DFT results

formula, symmetry, case, functional, remark, result
TiB2, "P6/mmm, #191", "H bound to the B vacancy, H coordinated by 1 B", RPBE on rescaled r2SCAN geometries, not checked against measurements, "vacancy trapping energy of interstitial hydrogen neglecting zero-point energy (positive when trapping is favorable) 1.66 eV; energy released when the vacancy captures an interstitial H atom (positive if exothermic, with r²SCAN zero-point correction) 1.71 eV"
"dissociative (e,2e) reaction of gas-phase SnCl2(NH3) leading to neutral SnCl(NH3) and the Cl⁺ ion", -, -, ωB97M-V//ωB97X-D3(BJ), not checked against measurements, 0 K thermochemical threshold energy 17.15 eV
Al2O3 on GaAs(001) (As-term.), -, O atom (bonded to 2 Al at 1.69 to 1.72 Å with an angle of 122°; 3.7 Å into the amorphous Al2O3 from the interface) in a stack, HSE06, one small model of the interface, ground-state intrinsic atomic orbital (IAO) charge on the oxygen atom -0.95 e
Lu-doped tetragonal (P42/nmc) ZrO2 with Lu on 12.5% of cation sites and compensating vacancies on 3.12% of O sites, -, "cell and ions relaxed to zero stress, single Zr28Lu4O62 SQS cell", r2SCAN, the same calculation in r2SCAN+rVV10 missed its lab check, energy relative to the polar orthorhombic Pca2_1 phase -24.9 meV per formula unit
gas-phase reaction Al(CH2CHCH2)I2 → AlI + CH2CHCH2I, -, -, r2SCAN-D4//PBE0-D3(BJ), "the same calculation in ωB97M-V missed its lab check on main-group barriers; the saddle lies below the separated products; a bond opens before this saddle, over an unknown barrier", "ΔH‡(298 K), single step 231.0 kJ mol⁻¹"
gaseous GaCl3(NCMe)⁻, -, "doublet, in loosely held pieces, anion of: (acetonitrile)trichlorogallium", ωB97X-D3(BJ), -, Hirshfeld charge q(Ga) 0.17 e; partial charge per Cl atom (Hirshfeld) -0.35 e; Hirshfeld spin population on the Ga atom 0.69; Hirshfeld spin density on each chlorine atom 0.10
CO/Ru(10-15), -, lateral cell area: 1.35 nm², rev-vdW-DF2, the surface itself rearranges, average adsorption energy per adsorbate at a coverage of 16.2 nm⁻² (negative if bound) -1.41 eV
Ca-doped tetragonal (P42/nmc) Hf0.5Zr0.5O2 with Ca on 3.12% of cation sites and compensating vacancies on 1.56% of O sites, -, "Zr16Hf15CaO63 SQS supercell, one configuration, matched to the polar phase's (111) plane at -2% biaxial strain, own lowest-energy orientation", PBEsol, "not checked against measurements; the tetragonal cell is distorted, and is tetragonal only on average", shortest edge length of the pseudo-cubic unit cell 5.079 Å; intermediate pseudocubic lattice parameter 5.093 Å; pseudocubic long-axis length 5.121 Å
"Ga-doped 3C-SiC (F-43m, 4.5×10²⁰ cm⁻³, 0.926% of C sites substituted)", -, "neutral dopants on a regular lattice, r2SCAN cell of the dopant-free crystal, SOC off", r2SCAN, not checked against measurements, "computed mean energy of the majority-spin in-gap impurity band above the valence band maximum 0.80 eV; computed lowest energy of the dopant-induced majority-spin band in the gap, referenced to the top of the valence band 0.73 eV; computed energy from the top of the valence band to the top of the majority-spin impurity band within the bandgap 0.86 eV; degree of filling of the spin-majority impurity band in the forbidden gap 100 %; in-gap IB weight on Ga (majority spin, ↑) 29 %; contribution of the atoms neighboring Ga to the majority-spin in-gap impurity band 23 %"
"Al,Y-codoped polar orthorhombic (Pca2_1) Hf0.5Zr0.5O2 with Al on 6.25% and Y on 6.25% of the cation sites and compensating vacancies on 3.12% of the O sites", -, "cell and ions relaxed to zero stress, single Hf14Zr14Al2Y2O62 SQS cell", r2SCAN+rVV10, -, average volume per cation 33.44 Å³; mean polar displacement of the anions from their fluorite sites 0.235 Å
InGaZnO4, P2/m, "interstitial O, with its cations ordered, net spin 0 μB at charge +2 and 1 μB at charge +1", HISS, -, configuration coordinate displacement ΔQ for the +2/+1 transition 9.39 amu^½ Å; maximum ionic displacement between the +2 and +1 charge states 0.98 Å
wurtzite AlN, -, "defect pair of a C atom occupying a N lattice site and a Ti atom occupying an Al lattice site, most stable configuration of each charge state", HSE06, its two charges lie on unlike sites or axes; not checked against measurements, "acceptor ionization energy (0/-1) 4.69 eV; dε(0/-1)/dP, referenced to the VBM 19 meV/GPa; ∂(E_CBM − ε(0/-1))/∂P 25 meV/GPa"
O3 adsorbed on the Cu(111) surface, -, -, RPBE//rev-vdW-DF2, "the same calculation in rev-vdW-DF2 missed its lab check on binding energies; some starts fell apart, so it may be short-lived", "ΔG_ads (harmonic approximation, 200 °C, 10 Pa) -0.27 eV; ΔG_ads (harmonic approximation, 300 °C, 10 Pa) -0.02 eV; ΔG_ads (harmonic approximation, 400 °C, 10 Pa) 0.23 eV"
LaF3(0001), -, "reaction La(NMe3)* + 3 F* → La vacancy + LaF3(NMe3)(g) at a top La atom (originally bonded to 9 F), 1.33 nm² cell", ωB97M-V//r2SCAN+rVV10, not checked against measurements, desorption energy (E_des) of the etch product 6.37 eV
the gas-phase dissociative ionization e⁻ + In(SH) → In + SH⁺ + 2 e⁻, -, -, B2GP-PLYP-D3(BJ)//ωB97X-D3(BJ), not checked against measurements, 0 K thermochemical threshold energy 13.52 eV
"In-Ga-Zn oxide (amorphous, 1:3:2 metal atomic ratio)", -, "O atom (bonded to 1 In and 3 Zn; 2.78 Å from the defect) at interstitial H (charge +1; as a hydroxyl; nearest metals Zn at 2.4 Å, Zn at 2.5 Å, Ga at 2.6 Å, Zn at 2.7 Å and In at 2.7 Å)", r2SCAN, "not checked against measurements; a learned potential made the glass; without the cell's charged background, about 0.2 eV higher per unit of positive charge; with the core hole its sign may differ", "initial-state oxygen 1s core-electron binding energy minus its mean value in the film without defects 0.24 eV; O 1s binding energy shift in the initial-state approximation, relative to the same atom without the defect 0.50 eV"
gaseous HfEt⁻, -, "triplet, anion of: ethylhafnium", ωB97X-D3(BJ), more diffuse functions might bind the anion more; the ion is at best metastable, ZPE correction 1.668 eV; smallest harmonic wavenumber 86 cm⁻¹; harmonic wavenumber of the highest-frequency mode 3082 cm⁻¹
reaction in which aqueous F⁻ cleaves the Si-H bond of SiF3-H, -, "microsolvated by 3 extra waters, 1 mol/L etchant, associative route", r2SCAN-D4/SMD//B3LYP-D4, this method missed its lab check, "maximum Gibbs energy rise from the reactants or any minimum to a later transition state at 25 °C 53.6 kJ mol⁻¹; log10 k (Eyring, per bond, k in s⁻¹, 25 °C, 1 M etchant) 3.4"
amorphous form of In2O3, -, "In atom (bonded to 5 O at 2.06 to 2.23 Å), no defects, quench #1", HSE06 on r2SCAN geometries, "such values missed their lab check, which had only other elements; a learned potential made the glass", ¹¹⁵In quadrupole coupling C_Q (eQV_zz/h) 210 MHz
3-layer stack of InSe in AbbA BccB AbbA stacking, -, "stacking written from the bottom layer up, anion sites capitalized, field-effect doping with two symmetric gates, 300 K electronic temperature, no relaxation upon doping", rev-vdW-DF2 with spin-orbit coupling, not checked against measurements, fraction of holes in layer 1 from the bottom at p = 3×10¹³ cm⁻² 0.29; fraction of holes in layer 2 from the bottom at p = 3×10¹³ cm⁻² 0.42; fraction of holes in layer 3 from the bottom at p = 3×10¹³ cm⁻² 0.29; fraction of holes in layer 1 from the bottom at p = 1×10¹³ cm⁻² 0.27; fraction of holes in layer 2 from the bottom at p = 1×10¹³ cm⁻² 0.45; fraction of holes in layer 3 from the bottom at p = 1×10¹³ cm⁻² 0.27
Al2O3 on Al0.25Ga0.75N(0001), -, N atom (bonded to 3 Ga at 1.97 to 2.02 Å and 1 Al at 2.04 Å; 2.6 Å from the defect's centre; 0.7 Å into the Al0.25Ga0.75N from the interface at the N face (000-1) of Al0.25Ga0.75N) at an O vacancy (charge +2; 1.1 Å into the amorphous Al2O3 from the interface at the N face (000-1) of Al0.25Ga0.75N) in a stack, r2SCAN ΔSCF on HSE06 geometries, atoms' shifts narrowly missed their lab check; one small model of the interface; the glass has partly ordered; includes a wider rearrangement of the stack; not converged with the cell's size, N 1s binding energy shift with respect to the same atom without the defect 0.81 eV
gaseous OsCl3⁺, -, "triplet, cation of: osmium trichloride", PBE0-D3(BJ)//ωB97X-D3(BJ), "the singlet is spin-contaminated, so the true gap is probably about twice this", triplet-to-singlet electronic energy change 0.33 eV
one N atom replacing one O atom in amorphous In-Ga-Zn oxide (In:Ga:Zn atomic ratio 1:1:2), -, "on a host O site, original nearest neighbours Ga (1.86 Å), Ga (1.88 Å) and Zn (1.99 Å)", r2SCAN, "a learned potential made the glass; not checked against measurements, and a related check on crystals missed; a single hole may be bound too weakly; one site in one model; includes a lasting rearrangement of the glass; the holes would rather be in the valence band", donor ionization energy (+1/0) 1.51 eV; (+1/0) donor level above the valence band -0.19 eV
reaction Ni(PF3)4(g) + 2 Al(CH3)2Cl(g) + 3/2 H2(g) → NiAl(s) + Al(CH3)Cl2(g) + 4 PF3(g) + 3 CH4(g), -, -, CCSD(T) with measured sublimation enthalpies and rev-vdW-DF2's formation energy of the solid, -, 298 K reaction enthalpy -1.03 eV
amorphous oxide of In and Zn in the atomic ratio 2:1, -, "In atom (with a share of the trapped electrons; neighbours O at 2.14, 2.26, 2.27 and 2.40 Å; nearest metal In at 2.94 Å; 3.17 Å from the defect) at interstitial H (charge -1; as a hydroxyl; nearest metals In at 2.6 Å, Zn at 2.7 Å, In at 2.7 Å, In at 2.7 Å and Zn at 2.8 Å)", r2SCAN, "not checked against measurements; a learned potential made the glass; it may ionize in a larger cell; metals trap two of the electrons, and in HSE06 such forms are almost never as stable as charge +1; without the cell's charged background, about 0.2 eV higher per unit of positive charge; with the core hole its sign may differ", "initial-state indium 1s core-electron binding energy minus its mean value in the film without defects 0.20 eV; In 1s binding energy shift in the initial-state approximation, relative to the same atom without the defect 0.25 eV"
wurtzite Al0.75Sc0.25N with Zr on 12.5% of the cation sites and compensating vacancies on 4.17% of the cation sites, -, "stress-free, one quasi-random Al28Sc12Zr6N48 cell, uniform polarization reversal through the layered hexagonal structure", HSE06 on r2SCAN+rVV10 geometries, -, computed band-gap energy (at the transition state) 2.90 eV
wurtzite-type AlN containing Si at 6.25% of cation sites and charge-balancing cation vacancies at 2.08% of cation sites, -, "(0001) growth plane, +3% biaxial strain, disorder represented by a single quasi-random Al44Si3N48 supercell", LDA, the same calculation in r2SCAN+rVV10 missed its lab check, kt² 18.2 %
gas-phase dissociation Hf(MeCp)Me⁺ → HfMe⁺ + MeCp, -, -, ωB97M-V//ωB97X-D3(BJ), not checked against measurements; spin-contaminated, 0 K dissociation energy 4.71 eV
breaking of the silicon-hydrogen bond in Si(GeH3)F2-H (a molecular model of SiGe) by the F⁻ ion in water, -, "microsolvated by 3 extra waters, 1 mol/L etchant, associative route", LC-ωPBE-D3(BJ)/SMD//B3LYP-D4, this method missed its lab check, "relative Gibbs energy of the pre-reactive complex (25 °C, separated reactants as zero) 46.7 kJ mol⁻¹; Gibbs free energy at 25 °C of adduct intermediate Int1 referenced to the infinitely separated reactants -5.8 kJ mol⁻¹; Gibbs energy of the second transition state relative to the separated reactants (Si-O forms and Si-F breaks, 25 °C) 56.2 kJ/mol; G_rel of intermediate 2 (adduct, 25 °C, reference: reactants at infinite separation) 26.7 kJ mol⁻¹; G(TS3, Si-F forming) − G(separated reactants) at 25 °C 68.0 kJ mol⁻¹; Gibbs energy ΔG at 25 °C of the third intermediate (an adduct) referenced to infinitely separated reactants 21.0 kJ mol⁻¹"
gas-phase reaction La(vinyl)3 → La(vinyl)2 + vinyl, -, -, a collision-limit estimate on r2SCAN-D4//PBE0-D3(BJ), not checked against measurements, log10 of the upper-bound first-order rate constant (s⁻¹) in the high-pressure limit at 200 °C -14.8; log10 of the upper-bound first-order rate constant (s⁻¹) in the high-pressure limit at 300 °C -8.9; log10 of the upper-bound first-order rate constant (s⁻¹) in the high-pressure limit at 400 °C -4.8
reaction Ir(hfac)* → Ir(CF3C(O)CC(CF3)O)* + H* on Ir(111), -, hfac: hexafluoroacetylacetonate, optB88-vdW//rev-vdW-DF2, this method puts whole depositions too far uphill, "reaction energy relative to isolated adsorbed species, without coadsorbate interactions 0.13 eV"
Cl_Mo defect 2.5 Å below the Mo(111) surface, -, -, rev-vdW-DF2, this method missed its lab check on pure metals, "formation energy of substitutional Cl on the Mo site relative to HCl(g) − 1/2 H2(g) and Mo(s) 3.92 eV; impurity segregation energy, E(this site) − E(same site type 5.2 Å deep) 0.06 eV"